Q: What does HSE give for the RbNa$_{2}$NiO$_{2}$(1 0 0) surface (No. 139) (film 6.9 angstroms in thickness)?
A: The net magnetic moment μ is 0.2 Bohr magnetons per atom.

Q: What does r2SCAN+rVV10 give for tetragonal K2 O4 Os1 Rb1(100) (I-4m2) (thickness t = 12.7 Å)?
A: The net magnetic moment μ is 0.1 Bohr magnetons per atom.

Task: estimate the GGA-PBEsol result for a (10$\bar{1}$0) slab of Ti$_{6}$Bi$_{2}$P (around 12 Å in thickness, indices relative to the ordered structure's axes, outermost Ti exchanged for Sc) (remark: doubtful).
Answer: net magnetic moment μ 0.1 Bohr magnetons per atom

Task: estimate the r²SCAN result for Fe$_{4}$Pd$_{4}$Ni (No. 139).
Answer: net magnetic moment μ 1.6 Bohr magnetons per atom

Q: What does r2SCAN+rVV10 give for the (100) surface of Fe2CoNi3 (Cmmm) (3.5 Å film)?
A: The net magnetic moment μ is 1.8 Bohr magnetons per atom.

Q: What does r2SCAN+SOC give for the PrMnSi(1 0 0) surface (No. 129) (film 3.9 angstroms in thickness)?
A: The net magnetic moment μ is 2.0 Bohr magnetons per atom.

Task: estimate the GGA-PBEsol result for the V$_{2}$Pd$_{3}$(1 0 0) surface (No. 63) (film 13.5 angstroms in thickness).
Answer: net magnetic moment μ 0.3 Bohr magnetons per atom

Task: estimate the MS1 result for Pd$_{3}$PtNi$_{6}$ (No. 6).
Answer: net magnetic moment μ 0.7 Bohr magnetons per atom

Task: estimate the optB88-vdW result for Fe2NiAs (I-4).
Answer: net magnetic moment μ 1.0 Bohr magnetons per atom

Task: estimate the HSE12 result for CuHgO2 (C2/m).
Answer: net magnetic moment μ 0.2 Bohr magnetons per atom

Q: What does vdW-DF-C09 give for the FeCoPtNi(11$\bar{2}$0) surface (No. 160) (film 7.8 angstroms in thickness)?
A: The net magnetic moment μ is 1.4 Bohr magnetons per atom.

Task: estimate the GGA-PBEsol result for the RuNi$_{8}$(1 0 0) surface (No. 139) (film 11.2 angstroms in thickness).
Answer: net magnetic moment μ 0.6 Bohr magnetons per atom

Q: What does optB88-vdW give for MgCrAlO4 (Imma)?
A: The net magnetic moment μ is 0.4 Bohr magnetons per atom.

Q: What does r²SCAN give for Fe3Pt5Ni2 (P2/m)?
A: The net magnetic moment μ is 1.3 Bohr magnetons per atom.

Q: What does r2SCAN+rVV10 give for the (11-20) surface of KMnSbI6 (P312) (15.1 Å film)?
A: The net magnetic moment μ is 0.6 Bohr magnetons per atom.

Task: estimate the HSE result for Fe$_{3}$Co$_{5}$ (No. 139).
Answer: net magnetic moment μ 2.3 Bohr magnetons per atom

Q: What does GGA-PBEsol give for Ba$_{2}$SrEuPd$_{4}$Zn$_{4}$ (No. 12)?
A: The net magnetic moment μ is 0.6 Bohr magnetons per atom.

Task: estimate the GGA-PBEsol result for MnFePd3Ni3 (Pmmm).
Answer: net magnetic moment μ 1.2 Bohr magnetons per atom

Task: estimate the r²SCAN result for the (110) surface of VRuCoGa (P4mm) (6.3 Å film) (remark: doubtful).
Answer: net magnetic moment μ 0.1 Bohr magnetons per atom

Task: estimate the r²SCAN result for the Fe(11$\bar{2}$0) surface (No. 191) (film 5.7 angstroms in thickness).
Answer: net magnetic moment μ 2.9 Bohr magnetons per atom

Task: estimate the N12 result for the (010) surface of Hf2CrN3 (Immm) (8.9 Å film).
Answer: net magnetic moment μ 0.4 Bohr magnetons per atom

Task: estimate the DFT-LDA result for the Co$_{7}$Cu(1 0 0) surface (No. 44) (film 3.7 angstroms in thickness).
Answer: net magnetic moment μ 1.6 Bohr magnetons per atom

Q: What does GGA-PBEsol give for the U$_{2}$BiN$_{2}$(1 0 1) surface (No. 139) (film 3.7 angstroms in thickness)?
A: The net magnetic moment μ is 0.6 Bohr magnetons per atom.

Task: estimate the GGA-PBEsol result for PrScPt$_{2}$Ge$_{2}$ (No. 12).
Answer: net magnetic moment μ 0.3 Bohr magnetons per atom